Computed values

Ca4P2Te (space group Fd-3m, #227) by r²SCAN+rVV10 → highest phonon frequency ω_max 327 cm⁻¹, maximum ω_LO(Γ) 327 cm⁻¹, centroid of the phonon DOS 175 cm⁻¹, Debye temperature Θ_D based on the mean phonon frequency ⟨ω⟩ 336 K, largest phonon band gap 18 cm⁻¹, ZPE 32.6 meV per atom
B2CS (space group I-42d, #122) by r²SCAN → highest phonon frequency ω_max 1064 cm⁻¹, maximum ω_LO(Γ) 1064 cm⁻¹, centroid of the phonon DOS 639 cm⁻¹, Debye temperature Θ_D based on the mean phonon frequency ⟨ω⟩ 1226 K, largest phonon band gap 0 cm⁻¹, ZPE 118.9 meV per atom
cesium vanadium fluoride Cs2VF6 (space group Immm, #71) by r²SCAN+U → highest phonon frequency ω_max 655 cm⁻¹, maximum ω_LO(Γ) 655 cm⁻¹, centroid of the phonon DOS 231 cm⁻¹, Debye temperature Θ_D based on the mean phonon frequency ⟨ω⟩ 443 K, largest phonon band gap 129 cm⁻¹, ZPE 43.0 meV per atom
KHC3O2 (space group P21/c) by r²SCAN → highest phonon frequency ω_max 3121 cm⁻¹, centroid of the phonon DOS 761 cm⁻¹, Debye temperature Θ_D based on the mean phonon frequency ⟨ω⟩ 1461 K, largest phonon band gap 1471 cm⁻¹, ZPE 141.6 meV per atom, specific heat at constant volume at 298 K 0.866 J g⁻¹ K⁻¹
Rh3Te2 (space group Cmcm) by r²SCAN → highest phonon frequency ω_max 217 cm⁻¹, centroid of the phonon DOS 132 cm⁻¹, Debye temperature Θ_D based on the mean phonon frequency ⟨ω⟩ 254 K, largest phonon band gap 0 cm⁻¹, ZPE 24.6 meV per atom, specific heat at constant volume at 298 K 0.213 J g⁻¹ K⁻¹
mercury arsenide HgAs2 (space group P-3m1, #164) by r²SCAN+rVV10 (remark: may be too low, without LO-TO splitting) → highest phonon frequency ω_max 311 cm⁻¹
rubidium hexafluorotitanate(IV) (Rb2TiF6) (space group P63mc, #186) by r²SCAN → highest phonon frequency ω_max 655 cm⁻¹, maximum ω_LO(Γ) 655 cm⁻¹, centroid of the phonon DOS 240 cm⁻¹, Debye temperature Θ_D based on the mean phonon frequency ⟨ω⟩ 460 K, largest phonon band gap 156 cm⁻¹, ZPE 44.6 meV per atom
intermetallic NbNi3 (space group Pmmn, #59) by r²SCAN → highest phonon frequency ω_max 279 cm⁻¹, centroid of the phonon DOS 194 cm⁻¹, Debye temperature Θ_D based on the mean phonon frequency ⟨ω⟩ 372 K, largest phonon band gap 0 cm⁻¹, ZPE 36.1 meV per atom, specific heat at constant volume at 298 K 0.344 J g⁻¹ K⁻¹
Sr3Ga3SbSi2O14 (space group P321, #150) by r²SCAN → highest phonon frequency ω_max 1035 cm⁻¹, maximum ω_LO(Γ) 1032 cm⁻¹, centroid of the phonon DOS 402 cm⁻¹, Debye temperature Θ_D based on the mean phonon frequency ⟨ω⟩ 770 K, largest phonon band gap 87 cm⁻¹, ZPE 74.7 meV per atom
silver magnesium fluoride Ag2MgF8 (space group P21/c, #14) by r²SCAN → highest phonon frequency ω_max 646 cm⁻¹, maximum ω_LO(Γ) 646 cm⁻¹, centroid of the phonon DOS 285 cm⁻¹, Debye temperature Θ_D based on the mean phonon frequency ⟨ω⟩ 547 K, largest phonon band gap 39 cm⁻¹, ZPE 53.0 meV per atom
Zn3(AsO4)2 (space group P21/c) by r²SCAN → highest phonon frequency ω_max 914 cm⁻¹, maximum ω_LO(Γ) 914 cm⁻¹, centroid of the phonon DOS 376 cm⁻¹, Debye temperature Θ_D based on the mean phonon frequency ⟨ω⟩ 720 K, largest phonon band gap 191 cm⁻¹, ZPE 69.8 meV per atom
samarium tin sulfide Sm2SnS5 (space group Pbam, #55) by r²SCAN → highest phonon frequency ω_max 343 cm⁻¹, maximum ω_LO(Γ) 343 cm⁻¹, centroid of the phonon DOS 192 cm⁻¹, Debye temperature Θ_D based on the mean phonon frequency ⟨ω⟩ 367 K, largest phonon band gap 0 cm⁻¹, ZPE 35.6 meV per atom